First-principles data

Q: What does r2SCAN+rVV10 give for the reaction W-O + H2S → W-SH + H-O of one molecule with one W-O bond in amorphous WO3 (at one 1.94 Å bond picked for a low transition state, with the attacked W bonded to 5 O, and the leaving O to 2 W at an angle of 105° to the bond, in the product) (remark: a learned potential made the glass; other bonds change too; its cells are open ones, with large voids; the attacked bond doesn't fully break)?
A: The distance from the attacked W to the leaving O is 2.15 Å, the distance from the attacked W to the molecule's S is 2.34 Å, the distance from the molecule's S to the transferred H is 2.73 Å and the distance from the leaving O to the transferred H is 0.97 Å.